Computed values

r2SCAN meta-GGA gives monoclinic Pt5 Se2 (space group C2/c) an atomic volume of 17.9 Å³/atom.

G0W0 with spin-orbit coupling gives rhombohedral Bi6 O12 Te1 (space group R-3) a theoretical VBM–CBM gap of 3.57 eV.

r2SCAN meta-GGA predicts that LiPt (space group P-6m2) has a rigidity modulus of 56 GPa and a Young's modulus of elasticity of 146 GPa.

r2SCAN meta-GGA gives Li2FeSiO4 (space group Pmn21) a bulk modulus K of 98 GPa.

r2SCAN+rVV10 predicts that monoclinic Ni1 Rh2 Se4 (space group C2/m) has a bulk modulus K of 82 GPa.

Boltzmann equation in r2SCAN gives hexagonal C1 Te1 Y2 (space group P6_3/mmc) (remark: without scattering by electrons; metallic, and in good metals electrons carry most of the heat; the lattice part leaves out scattering by electrons, so may be too high) a κL,max/κL,min at 300 K (r2SCAN, BTE) of 1.14, a 300 K lattice thermal conductivity (LTC) in the lowest-κ direction from r2SCAN Boltzmann transport calculations of 5.31 W m-1 K-1 and an average κL (r2SCAN, 300 K) of 5.56 W m-1 K-1.

r2SCAN+rVV10 predicts that the orthorhombic Ba2 In2 Se5(110) surface (space group Pbca) has a surface energy σ of 0.59 J m-2.

strained cells' levels (r2SCAN, without spin-orbit coupling) predicts that rhombohedral Pb3 Sn1 Te4 (space group R-3m) (temperature: 600, bands: hse06, carriers: holes, doping: 19) has a deformation potential constant for holes of 3.6 eV.

Meep, on r2SCAN gives monoclinic Ba3 O8 Ti3 (space group C2/m) a wire-grid polarizer extinction ratio at 248 nm of 24.9 dB and an optical transmission through the wire-grid polarizer (WGP) at 248 nm of 48 %.

HSE06 hybrid DFT gives Bi2MoO6 (space group Pca21) a theoretical min. direct gap of 3.25 eV.

HSE06 hybrid DFT predicts that tetragonal La2 O1 Sn1 (space group P4/nmm) has a mass density of 5.61 g cm⁻³ and an E_compound − E_competing phases of 143 meV per atom.

r2SCAN meta-GGA predicts that tetragonal Ba4 Fe2 I5 Se4 (space group I4/m) has an atomic volume of 35.1 Å³/atom.

r2SCAN+rVV10 gives the monoclinic Bi3 S6 Sb1(100) surface (space group P2_1/m) a surface energy σ of 0.29 J m-2.

Boltzmann equation in r2SCAN, with Ga's mass set to 26 predicts that tetragonal Ga2 Mg1 N4 Si1 (space group I-42m) (temperature: 300, grain: 20, mass of: Ga, mass: 26.0) has a mean LTC at 300 K and 20 nm grain size from BTE calculations with the r2SCAN meta-GGA after changing one element's atomic mass of 18.11 W m-1 K-1.

HSE06 hybrid DFT gives AuAlO2 (space group R-3m) an atomic volume of 11.1 Å³/atom.

rev-vdW-DF2 predicts that La4ON2 (space group R-3m) has a mass density of 6.82 g cm⁻³, an E_compound − E_competing phases of 27 meV per atom and a density of states at the Fermi energy of 0.71 per eV per atom.